Simulation summary

* Mn₃Co₂₀B₆ (Fm3̄m): PBEsol electron–phonon transport coupling constant λtr for minority-spin carriers 0.62
* Co₂₀Al₃B₆ (Fm3̄m): PBEsol electron–phonon transport coupling constant λtr for minority-spin carriers 0.63